DFT results

r2SCAN gives InSc<sub>2</sub>LaN<sub>4</sub> (I4/mmm) a theoretical band gap of 0.37 eV.